DFT results

r2SCAN shifted to the HSE06 gap gives K$_{4}$O$_{5}$Rh (I4) a computed absorption onset energy minus bandgap of 0.09 eV, a direct-transition absorption onset at α = 10 × 10⁴ cm⁻¹ of 2.27 eV, a coefficient of direct absorption for 589 nm light of 0.00 per μm and an ideal solar cell efficiency for a 0.5 μm thick absorber with direct absorption only of 17.6 %.